Task: estimate the r2SCAN result for tin-site gallium (site 2 of 4) in monoclinic Sn4Si3Ge5 [Cm, No. 8] (with 6.25% gallium).
Answer: density of states N(E) averaged over approximately E_F ± 0.4 eV 0.093 states/eV per atom

Q: What does PBEsol give for a (0001) slab of rhombohedral gallium monophosphide (GaP) [R-3m, No. 166] (6.4 Å thick film)?
A: The surface formation energy is 0.98 J/m^2.
In the lab, GaP (F-43m) shows a surface energy of 0.94 J/m² ((110) face, fracture energy, fracture experiments).